Calculated properties

Ca6 O8 V1 (Fm-3m); r2SCAN meta-GGA; total magnetic moment per atom: 0.07 μB/atom